Calculated properties

According to SevenNet-0 (machine-learned potential), monoclinic CrZn$_4$Ir$_4$ intermetallic (Cm) has an average volume per atom of 14 Å³/atom.

According to r²SCAN+SOC, the (10$\bar{1}$0) surface plane of trigonal SrMgAu$_2$Ga$_2$ intermetallic (P$\bar{3}$m1) (15.4 Å film) (remark: doubtful: it includes the strain energy of another functional's geometry) has a surface formation energy of 1.2 J/m2.

According to vdW-DF3-opt2, neutral Ga$_{In}$ (site 1 of 4) in trigonal In$_2$GaPAs$_2$ (P3m1) (48-atom cell, from the pure elements) (remark: doubtful: it includes the strain energy of another functional's geometry) has a formation energy of -0.3 eV.

At the DFT (PBEsol) level, Ti2SnN (R3m) shows an average volume per atom of 14 Å³/atom.

According to MACE-MPA-0 (machine-learned potential), trigonal Co$_6$NiCu$_3$ intermetallic (P3m1) has a C44 of 55.36 GPa and a Voigt-Reuss-Hill Poisson ratio ν$_{VRH}$ of 0.314.

At the DFT (PBEsol) level, a neutral Si-on-Pt antisite (site 2 of 3) in Ca2ScPt4Si3 (C222) (30-atom cell) shows a mean outward relaxation of the nearest neighbours around the defect of 0.024 Å and a largest displacement of a host atom of 0.036 Å.

At the rVV10 level, the monoclinic platinum telluride PtTe$_5$(100) surface (P2/m) (20.4 Å film) shows a D(E) averaged from about 0.2 eV below to about 0.2 eV above E$_F$ of 0.471 states/eV per atom.

According to r2SCAN meta-GGA, the monoclinic scandium aluminum niobium oxide Sc$_2$AlNbO$_7$(010) surface (Cm) (13.3 Å film) has an ionisation energy of 6.5 eV.

At the DFT (PBEsol) level, CoNiCu2 (R3m) shows a polycrystalline P-wave velocity of 5.694 km s⁻¹, a speed of sound (shear waves, polycrystal) of 2.952 km s⁻¹ and a Θ$_D$ (elastic) of 444.5 K.

At the BEEF-vdW level, Pd substituting for Pt (next to 4 Co and 8 Fe) in Fe4CoPt3 (C2/m) (1 in 12) shows a D(E) averaged from about 0.4 eV below to about 0.4 eV above E$_F$ of 0.878 states/eV per atom, a spin polarization near E$_F$ of -57.23 %, a total spin moment m$_s$ of the cell of 56.59 μ_B and a largest on-site spin moment of 2.922 μ_B.

According to r2SCAN meta-GGA, the (110) surface plane of tetragonal ScTiAg$_4$ intermetallic (P4/mmm) (9.7 Å film) has an average nearest-neighbour interatomic distance of 2.815 Å, a film thickness (nucleus to nucleus) of 7.764 Å and a shortest nearest-neighbor distance of 2.793 Å.

According to PET-OMat-S (machine-learned potential), the (10$\bar{1}$0) surface plane of hexagonal LaPdCd intermetallic (P$\bar{6}$2m) (6.6 Å film) has a surface formation energy of 0.9 J/m2.